Calculated properties

ordered Si0.375Ge0.625 in Cm, no. 8 / Tersoff (force field) / ΔH_mix from the C2/m end members Si and Ge: 0.541 meV/atom
SiGe3 in Cm / Tersoff (force field) / ΔH_mix from the C2/m end members Si and Ge: -5.4 meV/atom